Simulation summary

crystal, space group, theory, result, experiment
HfTa4Mo, C2/m, r2SCAN, calculated Eg 0.0 eV, -
MnH2P4O12, P21/c, r2SCAN+U, ΔHf -2.2 eV per atom, -
tetrafluorophosphorane, P21/c, r2SCAN+rVV10, electric field gradient Vzz at P -8.94 ×10²¹ V/m²; P quadrupolar asymmetry parameter ηQ 0.37; electric field gradient Vzz at H 1.72 ×10²¹ V/m²; H quadrupolar asymmetry parameter ηQ 0.02; H NQCC (absolute value) 0.119 MHz; highest ν_NQR(H) 0.090 MHz, -
ZrCoIrIn, F-43m, r2SCAN, "free-carrier plasma energy without interband screening 3.37 eV; ħω of the lowest plasmon 14.20 eV; solar absorptance at zero transmittance 53 %; light transmittance τv of a 10 nm layer 23 %; mean ε2 over 800–2500 nm (interband only, no Drude term) 19", -
BaBSe3, C2/m, r2SCAN+rVV10, free-carrier plasma energy without interband screening 3.54 eV; smallest principal value of unscreened ħω_p 0.08 eV; ħω of the lowest plasmon 2.56 eV; threshold photon energy ħω_ib for interband absorption 3.09 eV; energy width of the transparent range above the plasmon 0.53 eV; solar absorptance at zero transmittance 65 %, -
MgCoBO4, Pnma, r2SCAN+U, mh* (∥ b) 4.2 m_0; c-axis hole effective mass 7.5 m_0; hole effective mass along the a axis 9.5 m_0, -
MgPtSi, Pnma, HSE06, calculated Eg 0.0 eV, "MgPtSi (phase not stated): band gap = 0 eV (a metal, no gap)"
Ca3Ni6PtB2, R-3m, r2SCAN, B NQCC (absolute value) 0.405 MHz; highest ν_NQR(B) 0.202 MHz, -
SrCd3Br8, R-3m, r2SCAN+rVV10, formation energy relative to the convex hull 38 meV atom⁻¹; cohesive energy of the solid 2.84 eV per atom; density ρ 4.80 g/cm³, -
Eu3Ta2N6, I4/mmm, r2SCAN, saturation magnetization 1.39 T; spin polarization ratio at the Fermi level 100 %, -
Ta3Nb3Sb2, Pmm2, r2SCAN, shortest Nb–Nb distance 2.63 Å; shortest Ta–Nb distance 2.63 Å; shortest Ta–Ta distance 2.64 Å; shortest Nb–Sb distance 2.94 Å; shortest Ta–Sb distance 2.94 Å, -
HfZrCoCu, Amm2, r2SCAN, n(Cu 3d) per atom summed over filled states 9.6; band center ε_3d − EF of occupied Cu states -3.91 eV, -
CaSb2S4, C2, r2SCAN+rVV10, energy separation between the two highest valence bands 0.47 eV, -
Ti3FeIr2GaAl2, Amm2, r2SCAN, Fermi-level density of states 0.30 per eV per atom, -
KGaUCl6, P-31c, r2SCAN+U, volume per atom 34 A^3/atom, -
ScHf2Zn2, Cmcm, r2SCAN, L* 78; redness (a*) 0.00; CIELAB yellow-blue coordinate b* 0.00; chroma C* 0.00, -